First-principles data

DFT-PBEsol predicts that Na2SnWO6 (space group R-3) has a unit cell dimension a of 5.489 Å, a cell length c of 13.54 Å, a crystal density of 6.268 g/cc and a nearest-neighbor distance averaged over all atoms of 2.018 Å. PW91 predicts that trigonal SnBaS3 (space group #156) (remark: doubtful: it includes the strain energy of another functional's geometry) has a formation energy of -0.81 eV atom⁻¹. PBE+D3(BJ) gives trigonal Nb2S2SeTe (space group #156) (P3m1 chemical order, 31% hetero-pairs) (remark: doubtful) an electronic density of states near the Fermi level (within about 0.4 eV) of 0.759 states/eV per atom. DFT-r2SCAN predicts that PbSi3C2Ge2 (space group P3m1) (remark: doubtful: the k-mesh, or the interpolation on it, may be too coarse) has an electronic density of states near the Fermi level (within about 0.2 eV) of 0.153 states/eV per atom.